Calculated properties

r2SCAN meta-GGA predicts that rock-salt TiC (space group Fm-3m) has a spin polarisation of the current, negative for the minority spin of 0.00 %, a lowest plasma frequency of any direction of 3.89 eV, a highest plasma frequency of any direction of 3.89 eV, a resistivity times mean free path of 23.2 10⁻¹⁶ Ω m², a resistivity times mean free path, along the best axis of 23.2 10⁻¹⁶ Ω m² and a resistivity times mean free path, along the worst axis of 23.2 10⁻¹⁶ Ω m².
r2SCAN meta-GGA predicts that TiWN2 (space group P4/mmm) has a spin polarisation of the current, negative for the minority spin of 0.00 %, a lowest plasma frequency of any direction of 8.30 eV, a highest plasma frequency of any direction of 8.86 eV, a resistivity times mean free path of 5.0 10⁻¹⁶ Ω m², a resistivity times mean free path, along the best axis of 4.8 10⁻¹⁶ Ω m² and a resistivity times mean free path, along the worst axis of 5.4 10⁻¹⁶ Ω m².
r2SCAN+D4 predicts that moncheite (PtTe2) has a spin polarisation of the current, negative for the minority spin of 0.00 %, a root-mean-square Fermi velocity of 6.16 10⁵ m/s, a plasma frequency along a of 4.03 eV, a plasma frequency along b of 4.03 eV, a plasma frequency along c of 3.90 eV and a lowest plasma frequency of any direction of 3.90 eV.
r2SCAN meta-GGA predicts that Ba2 S1 (space group P4/nmm) has a spin polarisation of the current, negative for the minority spin of 0.00 %, a lowest plasma frequency of any direction of 0.89 eV, a highest plasma frequency of any direction of 2.46 eV, a resistivity times mean free path of 36.2 10⁻¹⁶ Ω m², a resistivity times mean free path, along the best axis of 26.0 10⁻¹⁶ Ω m² and a resistivity times mean free path, along the worst axis of 164.0 10⁻¹⁶ Ω m².
r2SCAN meta-GGA predicts that Ni7 W6 (space group R-3m) has a spin polarisation of the current, negative for the minority spin of 14 %, a lowest plasma frequency of any direction of 2.47 eV, a highest plasma frequency of any direction of 2.89 eV, a resistivity times mean free path of 15.1 10⁻¹⁶ Ω m², a resistivity times mean free path, along the best axis of 13.0 10⁻¹⁶ Ω m² and a resistivity times mean free path, along the worst axis of 16.4 10⁻¹⁶ Ω m².
r2SCAN meta-GGA gives Au2 Pt3 (space group R-3m) a spin polarisation of the current, negative for the minority spin of 0.00 %, a lowest plasma frequency of any direction of 5.81 eV, a highest plasma frequency of any direction of 7.12 eV, a resistivity times mean free path of 6.7 10⁻¹⁶ Ω m², a resistivity times mean free path, along the best axis of 5.7 10⁻¹⁶ Ω m² and a resistivity times mean free path, along the worst axis of 10.2 10⁻¹⁶ Ω m².
r2SCAN meta-GGA predicts that In1 Sn2 Te3 (space group P-3m1) has a spin polarisation of the current, negative for the minority spin of 0.00 %, a lowest plasma frequency of any direction of 3.60 eV, a highest plasma frequency of any direction of 4.14 eV, a resistivity times mean free path of 26.6 10⁻¹⁶ Ω m², a resistivity times mean free path, along the best axis of 23.6 10⁻¹⁶ Ω m² and a resistivity times mean free path, along the worst axis of 28.3 10⁻¹⁶ Ω m².
r2SCAN meta-GGA gives Au1 Be3 Os2 (space group P4/mmm) a spin polarisation of the current, negative for the minority spin of 0.00 %, a lowest plasma frequency of any direction of 3.51 eV, a highest plasma frequency of any direction of 7.82 eV, a resistivity times mean free path of 7.8 10⁻¹⁶ Ω m², a resistivity times mean free path, along the best axis of 5.9 10⁻¹⁶ Ω m² and a resistivity times mean free path, along the worst axis of 21.5 10⁻¹⁶ Ω m².
r2SCAN meta-GGA gives α-Nb2C (space group Pnma) a spin polarisation of the current, negative for the minority spin of 0.00 %, a lowest plasma frequency of any direction of 2.10 eV, a highest plasma frequency of any direction of 2.54 eV, a resistivity times mean free path of 39.1 10⁻¹⁶ Ω m², a resistivity times mean free path, along the best axis of 31.8 10⁻¹⁶ Ω m² and a resistivity times mean free path, along the worst axis of 44.5 10⁻¹⁶ Ω m².
r2SCAN meta-GGA predicts that Ga1 Pt1 Y1 (space group Pnma) has a spin polarisation of the current, negative for the minority spin of 0.00 %, a lowest plasma frequency of any direction of 3.37 eV, a highest plasma frequency of any direction of 4.28 eV, a resistivity times mean free path of 15.6 10⁻¹⁶ Ω m², a resistivity times mean free path, along the best axis of 12.9 10⁻¹⁶ Ω m² and a resistivity times mean free path, along the worst axis of 23.0 10⁻¹⁶ Ω m².
r2SCAN meta-GGA predicts that Al2 Si4 W3 (space group C2) has a spin polarisation of the current, negative for the minority spin of 0.00 %, a lowest plasma frequency of any direction of 2.08 eV, a highest plasma frequency of any direction of 3.68 eV, a resistivity times mean free path of 24.2 10⁻¹⁶ Ω m², a resistivity times mean free path, along the best axis of 16.3 10⁻¹⁶ Ω m² and a resistivity times mean free path, along the worst axis of 33.2 10⁻¹⁶ Ω m².
r2SCAN meta-GGA gives Zr3InH2 (space group P4/mmm) a spin polarisation of the current, negative for the minority spin of 0.00 %, a lowest plasma frequency of any direction of 2.98 eV, a highest plasma frequency of any direction of 3.89 eV, a resistivity times mean free path of 17.1 10⁻¹⁶ Ω m², a resistivity times mean free path, along the best axis of 15.0 10⁻¹⁶ Ω m² and a resistivity times mean free path, along the worst axis of 23.7 10⁻¹⁶ Ω m².
r2SCAN meta-GGA predicts that Rh4 Ru1 (space group R-3m) has a spin polarisation of the current, negative for the minority spin of 0.00 %, a lowest plasma frequency of any direction of 6.95 eV, a highest plasma frequency of any direction of 9.12 eV, a resistivity times mean free path of 4.1 10⁻¹⁶ Ω m², a resistivity times mean free path, along the best axis of 3.6 10⁻¹⁶ Ω m² and a resistivity times mean free path, along the worst axis of 6.0 10⁻¹⁶ Ω m².
r2SCAN meta-GGA predicts that Au1 Pd1 Te4 (space group P-3m1) has a spin polarisation of the current, negative for the minority spin of 0.00 %, a lowest plasma frequency of any direction of 6.56 eV, a highest plasma frequency of any direction of 6.92 eV, a resistivity times mean free path of 9.7 10⁻¹⁶ Ω m², a resistivity times mean free path, along the best axis of 8.9 10⁻¹⁶ Ω m² and a resistivity times mean free path, along the worst axis of 10.2 10⁻¹⁶ Ω m².
r2SCAN meta-GGA gives hexagonal Pd2Ge (space group P-62m) a spin polarisation of the current, negative for the minority spin of 0.00 %, a lowest plasma frequency of any direction of 4.53 eV, a highest plasma frequency of any direction of 5.25 eV, a resistivity times mean free path of 17.5 10⁻¹⁶ Ω m², a resistivity times mean free path, along the best axis of 14.4 10⁻¹⁶ Ω m² and a resistivity times mean free path, along the worst axis of 19.7 10⁻¹⁶ Ω m².
r2SCAN meta-GGA predicts that ScHf3N4 (space group Pm-3m) has a spin polarisation of the current, negative for the minority spin of 0.00 %, a lowest plasma frequency of any direction of 8.01 eV, a highest plasma frequency of any direction of 8.01 eV, a resistivity times mean free path of 8.3 10⁻¹⁶ Ω m², a resistivity times mean free path, along the best axis of 8.3 10⁻¹⁶ Ω m² and a resistivity times mean free path, along the worst axis of 8.3 10⁻¹⁶ Ω m².